DFT results

orthorhombic In5GaP4Sb2 (C222, No. 21) was studied in SG4, where its shear modulus (Hill average) equals 26.17 GPa, its Young's modulus (Hill average) equals 68.38 GPa, its Poisson's ratio (Hill average) equals 0.307, its Vickers hardness (empirical estimate) equals 3.951 GPa, its longitudinal speed of sound in a polycrystal equals 4.258 km/s and its transverse speed of sound in a polycrystal equals 2.249 km/s.